{"compound": "ZnSr2GeN", "space_group": "P-1", "system": "V_Ge^{×}, 30-atom cell", "method": "vdW-DF-C09", "electronic DOS in a window of about ±0.4 eV centered on the Fermi energy [states/eV per atom]": 0.230}
{"compound": "KRbS", "space_group": "Pnma", "method": "HSE06 hybrid DFT", "computed maximum gap around the Fermi energy [eV]": 3.235, "computed occupied-unoccupied gap [eV]": 3.235}
{"compound": "MnMgP", "space_group": "P4/nmm", "system": "Ag_Mg, 1 in 8", "method": "GGA-PBEsol", "electronic DOS in a window of about ±0.4 eV centered on the Fermi energy [states/eV per atom]": 0.544, "spin polarisation near the Fermi level [%]": -17.36, "total spin moment ms of the cell [μB]": 12.54, "max. atomic spin moment ms [μB]": 1.587}
{"compound": "PdMg3", "space_group": "P6_3cm", "system": "O_i^{×}, 24-atom cell", "method": "r2SCAN meta-GGA", "electronic DOS in a window of about ±0.4 eV centered on the Fermi energy [states/eV per atom]": 0.365}
{"compound": "LaAl2Si2", "space_group": "P-3m1", "system": "neutral N interstitial, 45-atom cell", "method": "r²SCAN+SOC", "electronic DOS in a window of about ±0.4 eV centered on the Fermi energy [states/eV per atom]": 0.306}
{"compound": "Ni3Rb2S4", "space_group": "Fmmm", "system": "S_Ni^{×} (site 2 of 2), 36-atom cell, from the pure elements", "method": "r2SCAN meta-GGA", "formation energy [eV]": 2.42}
{"compound": "Ga2SiS", "space_group": "I-42d", "method": "MACE-MPA-0 (machine-learned potential)", "mean atomic volume [Å³/atom]": 21.9}
{"compound": "Al3In5P3As5", "space_group": "Pm", "system": "V_As^{×} (site 4 of 5), 32-atom cell, from the pure elements", "method": "GGA-PBEsol", "formation energy [eV]": 3.27}
{"compound": "Ca2Na2C3O9", "space_group": "Amm2", "system": "Cl_O (site 3 of 4), 11.1% Cl", "method": "DFT-LDA", "total spin moment ms of the cell [μB]": 1, "max. atomic spin moment ms [μB]": 0.293}
{"compound": "RhSrGeSi2", "space_group": "I4mm", "system": "V_Ge^{×}, 25-atom cell", "method": "MGGAC", "electronic DOS in a window of about ±0.4 eV centered on the Fermi energy [states/eV per atom]": 0.377}
{"compound": "Fe8Nb3Y", "space_group": "P3m1", "system": "N_i^{×}, 36-atom cell", "method": "PBEsol+DMFT", "maximum dynamically screened moment of a d shell in the paramagnetic state [μB]": 1.248, "maximum instantaneous local moment of a d shell [μB]": 2.177}
{"compound": "Ni4TaP2(001) surface", "space_group": "P4_2/mnm", "system": "7.0 Å film", "method": "HSE06 hybrid DFT", "electronic DOS in a window of about ±0.2 eV centered on the Fermi energy [states/eV per atom]": 0.393}